1. tetragonal thallium gallium selenide (space group I4/mcm): r2SCAN+rVV10 density 6.94 g/cm³, energy above competing phases -81 meV/atom, cohesive energy 3.37 eV/atom [observed: density 6.72 g/cm³ (TlSe type, high-pressure form II, directly measured density)]
2. cubic TaCo intermetallic (space group Pm-3m): DFT (r2SCAN) density 13.75 g/cm³, energy above competing phases -59 meV/atom, cohesive energy 6.55 eV/atom, states at Fermi level 0.28 per eV per atom
3. L10 iron palladium (space group P4/mmm): DFT (r2SCAN) density 9.83 g/cm³, energy above competing phases 4 meV/atom, cohesive energy 4.49 eV/atom, states at Fermi level 0.61 per eV per atom
4. Li3Pr4InMo8O32 (space group C2): r2SCANh density 5.36 g/cm³, energy above competing phases 53 meV/atom